{"formula": "uncovered W(110) compared with a SiOCH surrogate, methylated amorphous SiO₂ carrying 2.8 Si-bound CH₃ and 1.4 OH per nm²", "case": "initial uptake of tetrakis(dimethylamido)hafnium after the inhibitor bis(dimethylamino)dimethylsilane (100 Pa; a full layer wherever it stays), at 10 Pa precursor", "xc": "transition-state theory on optB88-vdW//r2SCAN+rVV10 (no better than guessing on published processes)", "remark": "r2SCAN+rVV10 missed its lab check on sticking probabilities; first steps on ideal surfaces, not a film's selectivity; one patch of a glass that a learned potential made; the slab may have a lower form; this approach missed its lab check on selectivity; uptake on SiOCH is rough; uptake on W(110) may be too high", "log10 of the uptake selectivity for W(110) over SiOCH (ratio of rates) at 150 °C": -15.7, "log10 of the uptake selectivity for W(110) over SiOCH (ratio of rates) at 250 °C": -12.9, "log10 of the uptake selectivity for W(110) over SiOCH (ratio of rates) at 350 °C": -11.1}